Simulation summary

When the (101) surface of Ag4Bi2O5 (Pnna) (ending in BiO over O) is calculated with r2SCAN, the surface formation energy is 0.33 J m-2.
We ran r2SCAN on the (001) surface of CoMgLa2 (C2/m) (La termination above Mg) and found that its surface formation energy is 0.55 J m-2.
We ran r2SCAN on the (100) surface of BaGe5 (Imma) (BaGe5 termination above BaGe5) and found that its surface formation energy is 0.47 J m-2.
We ran r2SCAN on the (111) surface of TlMoO2(PO4) (Fddd) (ending in O over O and TlO) and found that its surface formation energy is 0.33 J m-2.
When the (110) surface of ordered Ba0.5Sr0.5Mg (Fm-3m) (BaSrMg2 termination above BaSrMg2) is calculated with r2SCAN, the surface formation energy is 0.48 J m-2.
When the (0001) surface of RuNiF6 (R-3) (a half layer of Ni termination above 3 F) is calculated with r2SCAN+U, the surface formation energy is 0.60 J m-2.
We ran r2SCAN+rVV10 on the (101) surface of Sn2KCl5 (I4/mcm) (a half layer of Cl termination above Cl and Sn) and found that its surface formation energy is 0.23 J m-2.
We ran r2SCAN on the (101) surface of CoFe3 (I4/mmm) (a half layer of Fe termination above Fe, Fe and Co) and found that its surface formation energy is 2.84 J m-2.